With DFT (LDA), we obtain for CaTiO3 [Pm-3m] (constrained to the PbTiO3 lattice) a mean NN distance of 2.106 Å and an average Ca-site bond length (12 nearest neighbors) of 2.750 Å.
With DFT-PBE, we obtain for CrPd3 [R-3m] (constrained to the CrNi3 lattice) a mean NN distance of 2.441 Å and an average Pd-site bond length (12 nearest neighbors) of 2.511 Å.
With DFT-PBEsol, we obtain for LaYSc2O6 [I-42m] (+1.5% biaxial (110) strain at constant perpendicular cell length) a mean NN distance of 2.136 Å, a d_min(O–first shell) of 2.032 Å and a maximum first-shell bond length around oxygen of 2.106 Å.
Calculations on Au4Ag5Sn3 [P3m1] (+2.4% biaxial (0001) strain at constant perpendicular cell length) with DFT-PBEsol yield a mean NN distance of 2.864 Å, a d_min(Au–first shell) of 2.805 Å and a maximum first-shell bond length around gold of 3.486 Å.
Calculations on Cs2BaSnI6 [P4/m] (constrained to the Cs2PbSnI6 lattice) with DFT-PBEsol yield a mean NN distance of 3.231 Å and an average Ba-site bond length (6 nearest neighbors) of 3.250 Å.
With DFT-PBEsol, we obtain for theta-Al2O3 [C2/m] (+2% uniaxial strain along [001], other dimensions held) a mean NN distance of 1.802 Å, a d_min(O–first shell) of 1.766 Å and a maximum first-shell bond length around oxygen of 2.014 Å.
Calculations on TaV3O8 [Pmmm] (on the lattice of TaNb3O8) with DFT-PBE yield a mean NN distance of 1.982 Å and an average V-site bond length (6 nearest neighbors) of 2.049 Å.
Calculations on a two-dimensional crystal of ordered Sn0.5Ge0.5Bi2Se4 (+0.5% in-plane biaxial strain) with DFT-r2SCAN yield a mean NN distance of 2.830 Å, a separation of the outermost nuclei along the surface normal of 10.88 Å, a d_min(Sn–first shell) of 2.786 Å and a maximum first-shell bond length around tin of 2.820 Å.
Calculations on LiLa4CuO8 [Cmmm] (+2.4% uniaxial strain along [100], other dimensions held) with DFT (LDA) yield a mean NN distance of 2.110 Å, a d_min(Cu–first shell) of 1.806 Å and a maximum first-shell bond length around copper of 1.806 Å.
With DFT-PBE, we obtain for AgSn [Pm-3m] (constrained to the AgPb lattice) a mean NN distance of 3.167 Å and an average Sn-site bond length (8 nearest neighbors) of 3.167 Å.
Calculations on Mo4S3Se3Te2 [Pm] (-3% biaxial strain in the (001) plane, other dimensions held) with PBE+D3(BJ) yield a mean NN distance of 2.466 Å, a d_min(Te–first shell) of 2.689 Å and a maximum first-shell bond length around tellurium of 2.699 Å.
Calculations on perovskite CsCaF3 (+2% biaxial (001) strain at constant perpendicular cell length) with DFT-PBEsol yield a mean NN distance of 2.453 Å, a d_min(Ca–first shell) of 2.243 Å and a maximum first-shell bond length around calcium of 2.288 Å.